Simulation summary

orthorhombic NiPdGe$_{2}$ (Pmc2$_{1}$, #26); DFT (r2SCAN); plasma frequency: 4.86 eV; rms Fermi velocity ⟨v_F²⟩^(1/2): 7.00 ×10⁵ m/s; product of electrical resistivity ρ and carrier mean free path λ: 15.2 ×10⁻¹⁶ Ω m²; plasma frequency along the direction where it is lowest: 4.18 eV; maximum plasma frequency: 5.20 eV; resistivity–mean free path product along the best axis: 12.6 ×10⁻¹⁶ Ω m²
triclinic CaAg(SO$_{4}$)$_{2}$ (P$\bar{1}$, #2); hybrid DFT (HSE06); maximum absolute local magnetic moment on Ag (atomic-sphere integration): 0.53 μB